[Meep, on r2SCAN+U with the gap of HSE06] Cu2V2O7 (Fdd2): wire-grid extinction ratio at 365 nm = 1.5 dB, wire-grid transmittance at 365 nm = 94 %
[Meep, on r2SCAN] Pb2Er3Dy3B2 (Amm2, No. 38): wire-grid extinction ratio at 365 nm = 23.9 dB, wire-grid transmittance at 365 nm = 65 %
[Meep, on r2SCAN+U with the gap of HSE06] ludwigite-type Cu2CoO5B: wire-grid extinction ratio at 365 nm = 0.7 dB, wire-grid transmittance at 365 nm = 96 %
[Meep, on PBEsol] OsScGe (P-62m, No. 189), gap: HSE06, wavelength: 365, period: 100, width: 30, height: 150: wire-grid extinction ratio at 365 nm = 41.1 dB, wire-grid transmittance at 365 nm = 64 %